Computed values

clean molybdenum (110) surface, trimethylindium adsorbed on a full inhibitor layer of aniline (bound by aniline → C6H6N* + ½ H2; 2.6 per nm²), surface cell area 1.54 nm² by r²SCAN+rVV10 => d_min(In_molecule–C_inhibitor) 2.78 Å, z-position of the precursor In relative to the top heavy atom of the undisturbed layer 2.6 Å, net Bader charge on the adsorbed molecule -0.05 e